Computed values

Crystal; Space group; System; Method; Density of states within about 0.2 eV of the Fermi level [states/eV per atom]
NbSi₆Ta₂; C222, orthorhombic; constrained to the Ta₂NbGe₆ lattice; BLYP; 0.391